Simulation summary

clean molybdenum (110) versus OH-terminated amorphous SiO2 (4.1 OH/nm²), initial uptake of Mo(CO)6 after the inhibitor butyl(dimethylamino)dimethylsilane (100 Pa; a layer with a one-molecule gap in each cell wherever it stays), precursor partial pressure 10 Pa by transition-state theory on r2SCAN+rVV10 (no better than guessing on published processes) (remark: this method missed its lab check on sticking probabilities; first steps on ideal surfaces, not a film's selectivity; one patch of a glass that a learned potential made; the slab has a lower form; this approach missed its lab check on selectivity; uptake on Mo(110) may be too high; uptake on SiO2 is rough) → log10 of the uptake rate on Mo(110) over that on SiO2 (150 °C) 14.5, log10 of the uptake rate on Mo(110) over that on SiO2 (250 °C) 12.5, log10 of the uptake rate on Mo(110) over that on SiO2 (350 °C) 11.1